r2SCAN predicts that Sr₂OsH₆ (space group Fm-3m) has an ion-clamped dielectric constant (r²SCAN) of 3.98.